Calculated properties

KHg2-type SrAl2 (r2SCAN-relaxed structure, a < c < b) was studied in HSE06 + Boltzmann transport with a constant mean free path (remark: the same calculation in r2SCAN missed its lab check; so anisotropic that a polycrystal's value can lie far from the mean), where its apparent Hall density at T = 295 K based on the magnitude of the average RH equals 0.564 ×10²² cm⁻³ and its Hall mobility at 295 K normalized to a 1 nm mean free path equals 1.82 cm²/Vs.

Sc9Ni5Ge8 (No. 71) (r2SCAN-relaxed structure, a < b < c) was studied in LAK + Boltzmann transport with a constant mean free path (remark: the same calculation in r2SCAN missed its lab check; may not be converged; so anisotropic that a polycrystal's value can lie far from the mean), where its apparent Hall density at T = 295 K based on the magnitude of the average RH equals 2.11 ×10²² cm⁻³ and its Hall mobility at 295 K normalized to a 1 nm mean free path equals 1.12 cm²/Vs.

Within PBEsol + Boltzmann transport with a constant mean free path, Hf5CuPb3 (No. 193) (r2SCAN-optimized geometry) (remark: the same calculation in r2SCAN missed its lab check; may not be converged; so anisotropic that a polycrystal's value can lie far from the mean) is found to have an apparent Hall density at T = 295 K based on the magnitude of the average RH of 4.42 ×10²² cm⁻³ and a Hall mobility at 295 K normalized to a 1 nm mean free path of 0.745 cm²/Vs.

MgCd (Pmma) (r2SCAN structure, axes b < a < c) was studied in PBEsol + Boltzmann transport with a constant mean free path (remark: the same calculation in r2SCAN missed its lab check), where its apparent Hall density at T = 295 K based on the magnitude of the average RH equals 4.73 ×10²² cm⁻³ and its Hall mobility at 295 K normalized to a 1 nm mean free path equals 1.11 cm²/Vs.

Within HSE06 + Boltzmann transport with a constant mean free path, Bi3Se4 (No. 166) (r2SCAN-optimized geometry) (remark: the same calculation in r2SCAN missed its lab check; without dispersion, so weakly bound layers or chains may lie too far apart; so anisotropic that a polycrystal's value can lie far from the mean) is found to have an apparent Hall density at T = 295 K based on the magnitude of the average RH of 1.61 ×10²² cm⁻³ and a Hall mobility at 295 K normalized to a 1 nm mean free path of 1.13 cm²/Vs.

LiAuSn (No. 194) (r2SCAN-optimized geometry) was studied in HSE06 + Boltzmann transport with a constant mean free path (remark: the same calculation in r2SCAN missed its lab check), where its apparent Hall density at T = 295 K based on the magnitude of the average RH equals 2.96 ×10²² cm⁻³ and its Hall mobility at 295 K normalized to a 1 nm mean free path equals 1.57 cm²/Vs.

CaRh2P2 (No. 139) (r2SCAN-optimized geometry) was studied in PBEsol + Boltzmann transport with a constant mean free path (remark: the same calculation in r2SCAN missed its lab check; so anisotropic that a polycrystal's value can lie far from the mean), where its apparent Hall density at T = 295 K based on the magnitude of the average RH equals 4.62 ×10²² cm⁻³ and its Hall mobility at 295 K normalized to a 1 nm mean free path equals 0.674 cm²/Vs.

Within r²SCAN with spin–orbit coupling + Boltzmann transport with a constant mean free path, CaPtSn (No. 62) (at the r2SCAN equilibrium geometry, lattice constants ordered b < a < c) (remark: the same calculation in r2SCAN missed its lab check; the mean Hall coefficient's sign depends on the scattering that is assumed) is found to have an apparent Hall density at T = 295 K based on the magnitude of the average RH of 7.17 ×10²² cm⁻³ and a Hall mobility at 295 K normalized to a 1 nm mean free path of 0.411 cm²/Vs.

Within r²SCAN + Boltzmann transport with a constant mean free path, Pt2Ga3 (No. 164) (r2SCAN-optimized geometry) (remark: this method missed its lab check) is found to have an apparent Hall density at T = 295 K based on the magnitude of the average RH of 1.39 ×10²² cm⁻³ and a Hall mobility at 295 K normalized to a 1 nm mean free path of 2.87 cm²/Vs.

Ca3Ni7B2 (No. 166) (r2SCAN-optimized geometry) was studied in LAK + Boltzmann transport with a constant mean free path (remark: the same calculation in r2SCAN missed its lab check; so anisotropic that a polycrystal's value can lie far from the mean), where its apparent Hall density at T = 295 K based on the magnitude of the average RH equals 0.642 ×10²² cm⁻³ and its Hall mobility at 295 K normalized to a 1 nm mean free path equals 2.42 cm²/Vs.

NbBe12 (No. 139) (r2SCAN-optimized geometry) was studied in r²SCAN + Boltzmann transport with a constant mean free path (remark: this method missed its lab check), where its apparent Hall density at T = 295 K based on the magnitude of the average RH equals 1.46 ×10²² cm⁻³ and its Hall mobility at 295 K normalized to a 1 nm mean free path equals 2.69 cm²/Vs.

1T-NiTe2 (r2SCAN-optimized geometry) was studied in HSE06 + Boltzmann transport with a constant mean free path (remark: the same calculation in r2SCAN missed its lab check; without dispersion, so weakly bound layers or chains may lie too far apart), where its apparent Hall density at T = 295 K based on the magnitude of the average RH equals 1.59 ×10²² cm⁻³ and its Hall mobility at 295 K normalized to a 1 nm mean free path equals 2.45 cm²/Vs.

Within PBEsol + Boltzmann transport with a constant mean free path, Hg (No. 191) (r2SCAN-optimized geometry) (remark: the same calculation in r2SCAN missed its lab check; the lattice has imaginary phonons at 295 K in one or more functionals) is found to have an apparent Hall density at T = 295 K based on the magnitude of the average RH of 0.584 ×10²² cm⁻³ and a Hall mobility at 295 K normalized to a 1 nm mean free path of 3.88 cm²/Vs.

Within HSE06 + Boltzmann transport with a constant mean free path, YRh3B2 (P6/mmm) (r2SCAN structure) (remark: the same calculation in r2SCAN missed its lab check; so anisotropic that a polycrystal's value can lie far from the mean) is found to have an apparent Hall density at T = 295 K based on the magnitude of the average RH of 1.78 ×10²² cm⁻³ and a Hall mobility at 295 K normalized to a 1 nm mean free path of 2.83 cm²/Vs.

Pd3S (Cmcm) (r2SCAN structure, axes b < c < a) was studied in LAK + Boltzmann transport with a constant mean free path (remark: the same calculation in r2SCAN missed its lab check; the mean Hall coefficient's sign depends on the scattering that is assumed; so anisotropic that a polycrystal's value can lie far from the mean), where its apparent Hall density at T = 295 K based on the magnitude of the average RH equals 2.17 ×10²² cm⁻³ and its Hall mobility at 295 K normalized to a 1 nm mean free path equals 0.949 cm²/Vs.

SrAu3Al2 (No. 62) (r2SCAN-relaxed structure, b < c < a) was studied in HSE06 + Boltzmann transport with a constant mean free path (remark: the same calculation in r2SCAN missed its lab check), where its apparent Hall density at T = 295 K based on the magnitude of the average RH equals 1.99 ×10²² cm⁻³ and its Hall mobility at 295 K normalized to a 1 nm mean free path equals 1.42 cm²/Vs.

Within LAK + Boltzmann transport with a constant mean free path, NaLi5Sn4 (No. 160) (r2SCAN-optimized geometry) (remark: the same calculation in r2SCAN missed its lab check) is found to have an apparent Hall density at T = 295 K based on the magnitude of the average RH of 0.617 ×10²² cm⁻³ and a Hall mobility at 295 K normalized to a 1 nm mean free path of 2.86 cm²/Vs.

Within LAK + Boltzmann transport with a constant mean free path, ThSi2-type BaGe2 (No. 141) (r2SCAN-optimized geometry) (remark: the same calculation in r2SCAN missed its lab check) is found to have an apparent Hall density at T = 295 K based on the magnitude of the average RH of 1.65 ×10²² cm⁻³ and a Hall mobility at 295 K normalized to a 1 nm mean free path of 1.20 cm²/Vs.

Li3Tl (No. 225) (r2SCAN-optimized geometry) was studied in LAK + Boltzmann transport with a constant mean free path (remark: the same calculation in r2SCAN missed its lab check), where its apparent Hall density at T = 295 K based on the magnitude of the average RH equals 10.0 ×10²² cm⁻³ and its Hall mobility at 295 K normalized to a 1 nm mean free path equals 0.604 cm²/Vs.

Within PBEsol + Boltzmann transport with a constant mean free path, KGa (No. 62) (r2SCAN-relaxed structure, b < c < a) (remark: the same calculation in r2SCAN missed its lab check; the mean Hall coefficient's sign depends on the scattering that is assumed; may not be converged; so anisotropic that a polycrystal's value can lie far from the mean) is found to have an apparent Hall density at T = 295 K based on the magnitude of the average RH of 0.117 ×10²² cm⁻³.

Within r²SCAN + Boltzmann transport with a constant mean free path, SrAu2Sn2 (No. 129) (r2SCAN-optimized geometry) (remark: this method missed its lab check) is found to have an apparent Hall density at T = 295 K based on the magnitude of the average RH of 2.23 ×10²² cm⁻³ and a Hall mobility at 295 K normalized to a 1 nm mean free path of 1.78 cm²/Vs.

LaPt (No. 63) (r2SCAN-relaxed structure, a < c < b) was studied in LAK + Boltzmann transport with a constant mean free path (remark: the same calculation in r2SCAN missed its lab check), where its apparent Hall density at T = 295 K based on the magnitude of the average RH equals 5.95 ×10²² cm⁻³ and its Hall mobility at 295 K normalized to a 1 nm mean free path equals 0.947 cm²/Vs.

Within r²SCAN + Boltzmann transport with a constant mean free path, PtBi2 (Pbca) (r2SCAN structure, axes a < b < c) (remark: this method missed its lab check; without dispersion, so weakly bound layers or chains may lie too far apart; the bands' parts of the mean Hall coefficient nearly cancel, so unequal scattering could change even its sign) is found to have an apparent Hall density at T = 295 K based on the magnitude of the average RH of 0.846 ×10²² cm⁻³ and a Hall mobility at 295 K normalized to a 1 nm mean free path of 1.82 cm²/Vs.

Within PBEsol + Boltzmann transport with a constant mean free path, LaAl4 (I4/mmm) (r2SCAN structure) (remark: the same calculation in r2SCAN missed its lab check) is found to have an apparent Hall density at T = 295 K based on the magnitude of the average RH of 2.40 ×10²² cm⁻³ and a Hall mobility at 295 K normalized to a 1 nm mean free path of 2.00 cm²/Vs.